CaMg2As2 (10-11) (P-3m1) covered by CdS (10-10) (P6_3mc) / r²SCAN+rVV10 with HSE06 band edges / valence band lineup (film measured from the substrate): -1.07 eV / conduction band lineup (film measured from the substrate): -0.72 eV
PtGe (011) (Pnma) deposited on Nb (110) (Im-3m) / r²SCAN+rVV10 / work of separation W_sep: 3.39 J/m² / shortest nearest-neighbor distance across the interface: 2.53 Å / contact potential across the interface: 0.18 eV
Y2SiO5 (11-1) (C2/c) covered by As2Te3 (100) (C2/m) / r²SCAN+rVV10 with HSE06 band edges / valence band lineup (film measured from the substrate): 2.40 eV / conduction band lineup (film measured from the substrate): -3.50 eV
TaN on AlGaN2(0001) / r²SCAN with HSE06 band edges (remark: this method failed its lab check) / n-type Schottky barrier: 1.45 eV / p-type Schottky barrier: 2.74 eV
Lu2SiO5 (20-1) (C2/c) covered by CuSbS2 (001) (Pnma) / r²SCAN+rVV10 with HSE06 band edges / valence band lineup (film measured from the substrate): 2.83 eV / conduction band lineup (film measured from the substrate): -2.05 eV
P42/mnm TaO2(100) on F-43m CdS(110) / r²SCAN+rVV10 with HSE06 band edges (remark: this method failed a lab check: a barrier's change between two metals on one substrate) / n-type Schottky barrier: -0.19 eV / p-type Schottky barrier: 2.30 eV
Ti5Ge3 on top of 6H-SiC (000-1) / DFT-r2SCAN / interface energy: 1.87 J/m²
crystalline TaTl on top of a-ZrO2 / DFT-r2SCAN (remark: a learned potential made the glass; this method failed its lab check) / eWF: 3.831 eV
HfO2 (100) (P4_2/nmc) deposited on BaTiO3 (11-20) (R3m) / r²SCAN+rVV10 / work of separation W_sep: 1.72 J/m² / shortest nearest-neighbor distance across the interface: 1.97 Å / interfacial dipole shift: 0.31 eV
Ge_Si at the A-type CoSi2/Si(111) interface, 0.65×10¹⁴ cm⁻² / DFT-r2SCAN (remark: an idealized interface; this method failed its lab check) / ΔΦBn (doped − undoped): 0.00 eV
MgGeAs2 (001) (I-42d) covered by MgGeP2 (001) (I-42d), coincidence cell 4 / DFT-HSE06 (remark: not checked against measurements) / valence band lineup (film measured from the substrate): -0.54 eV / conduction band lineup (film measured from the substrate): 0.02 eV
I-42d CuAlTe2(110) on P-4m2 InGaAs2(112) [zincblende (110)], fit 2 / r²SCAN+rVV10 / ideal work of separation: 1.22 J/m² / distance between the closest film and substrate atoms: 2.33 Å / potential step due to the interface dipole: 0.08 eV
RuB2 on top of ZnS (001) / DFT-r2SCAN / interface energy: 1.86 J/m²
W (110) in contact with KCl (001) / r²SCAN+rVV10 (remark: this method failed a lab check: a work of adhesion's change between two substrates) / work of separation W_sep: 0.43 J/m² / effective work of adhesion min(W_sep, 2γ_metal): 0.43 J/m² / θc: 153 degrees
Pnma SrSnO3(001) on Cmcm Sr2Ta2O7(010) / r²SCAN+rVV10 / work of separation W_sep: 1.14 J/m² / shortest nearest-neighbor distance across the interface: 2.40 Å / interfacial dipole shift: 0.14 eV
Au on Si(110) / r²SCAN with HSE06 band edges / n-type Schottky barrier: 0.72 eV / p-type Schottky barrier: 0.40 eV; vs experiment: Au on Si: Schottky barrier for electrons 0.82 eV (single crystal, (100) face, n-type, n = 2e15 cm-3, 100 Å Au film, BEEM threshold), Schottky barrier for holes 0.34 eV (300 K)